Simulation summary

formula; space group; case; functional; separation of the indium–nitrogen neighbours most extended by the load at 17.5% applied tensile strain [Å]
gallium nitride (GaN); P6₃mc, no. 186; ordered alloy formed by replacing 1 out of every 4 Ga atoms with In, wurtzite structure, neutral Ga3InN4 cell of symmetry P3m1, In fills whole (0001) planes, in tension along [0001], other stresses relaxed; r²SCAN; 2.959